Calculated properties

C20H24N2O6S2 (P-1)
functional: r²SCAN+rVV10
elastic constant (C45): 3.1 GPa
elastic constant (C46): 1.1 GPa
elastic constant (C56): -0.9 GPa

Nb3Mn8In (Cm)
functional: DFT (r2SCAN)
elastic constant (C44): 72.6 GPa
elastic constant (C55): 67.7 GPa
elastic constant (C66): 87.3 GPa
elastic constant (C15): -11.7 GPa
elastic constant (C25): 3.2 GPa
elastic constant (C35): 6.6 GPa